Computed values

Within DFT (PBEsol), monoclinic CaMgO4 (calcium magnesium oxide) (P21/c, monoclinic) is found to have an average distance from Ca to its 6 nearest neighbors of 2.330 Å.